First-principles data

## aluminium chloride (AlCl3), free-standing 2D crystal
LAK results
ionization energy: 8.42 eV